## Ti4Ta4Se3S (space group I4mm)
vdW-DF3-opt2 results
density of states within about 0.4 eV of the Fermi level: 0.598 states/eV per atom

## HfTi2AlC4 (space group Pmmm)
DFT-PBEsol results
phonon-limited resistivity at 300 K: 22.3 μΩ cm

## Sr₂CuAgF₈ (space group Fmmm, No. 69)
DFT-PBEsol results
shear modulus (Hill average): 25.25 GPa
Young's modulus (Hill average): 67.15 GPa
highest zone-centre vibration of the computed cell: 464.2 cm⁻¹
Poisson's ratio (Hill average): 0.330
longitudinal speed of sound in a polycrystal: 4.600 km/s
transverse speed of sound in a polycrystal: 2.320 km/s

## PdPt₇Ge₂ (space group Cm, No. 8)
DFT-r2SCAN results
mean distance from Pd to its 2 nearest neighbours: 2.490 Å
mean distance from Pt to its 2 nearest neighbours: 2.507 Å